Formula & Space group & Functional & Energy of formation [eV/atom] & measured \\
\hline
PtAu & No. 194 & GGA-PBEsol & 0.04 & - \\
In₂(BF₄)F & No. 2 & r²SCAN & -2.50 & - \\
AcZnAsO & No. 129 & r²SCAN & -2.07 & - \\
KNbO₂ & No. 187 & rev-vdW-DF2 & -2.30 & - \\
SbSeI & Pnma & r2SCAN+rVV10 & -0.33 & formation enthalpy -0.322 eV/atom (vapour pressure measurement) \\
BiMgO(BO3) & Pnma & HSE & -2.11 & - \\
Sr₃NiO₄ & No. 71 & r2SCAN+U+rVV10 & -2.54 & - \\
Cs₃Zr₄Se₈ & No. 160 & r2SCAN+rVV10 & -1.60 & - \\
NaAsS₂ & No. 9 & rev-vdW-DF2 & -0.65 & - \\
NbNi₆Al & No. 194 & r²SCAN & -0.31 & - \\
ScMn₂ & No. 63 & r²SCAN & -0.13 & - \\
SrPd₂Zn₂ & No. 139 & r²SCAN & -0.56 & - \\
RhAsTe & P213 & r2SCAN+D4 & -0.57 & - \\
Cd3IBr5 & P31m & HSE06+D3 & -0.93 & - \\
Li2PdAg2 & I4/mmm & r²SCAN & -0.23 & - \\
Ni₂ZrN₂ & No. 164 & r²SCAN & -0.56 & - \\
Bi4Ge3O12 & I-43d & r²SCAN & -1.60 & - \\
SrIr2BP & I4mm & r2SCAN+rVV10 & -0.78 & - \\
CuGa₃P₂S₂ & No. 115 & r2SCAN+rVV10 & -0.60 & - \\
TbTa₂SbO₈ & No. 5 & r²SCAN & -2.93 & - \\
KInCl2 & Fm-3m & r2SCAN+rVV10 & -1.59 & - \\
CuP₄S₃I & No. 2 & r2SCAN+rVV10 & -0.20 & - \\
AcCuPb & No. 194 & r²SCAN & -0.50 & - \\
AgCuGa₂Se₄ & No. 82 & r²SCAN & -0.55 & - \\
Cd₂SCl₂ & No. 164 & r2SCAN+D4 & -1.15 & - \\
Tb₂Ir₃In & No. 166 & r²SCAN & -0.73 & - \\
In₂TeSe₂ & No. 166 & r2SCAN+rVV10 & -0.54 & - \\
MgMnBr₄ & No. 166 & r2SCAN+U+rVV10 & -1.48 & - \\
InNbF₆ & No. 148 & r2SCAN+rVV10 & -3.00 & - \\
Tl₅Te₂Br & No. 140 & r²SCAN & -0.53 & formation enthalpy -344.5 kJ/mol (298 K, EMF) \\
SrAl₂Si₂ & No. 139 & r²SCAN & -0.29 & - \\
LaMgSbAs & No. 129 & r²SCAN & -1.00 & - \\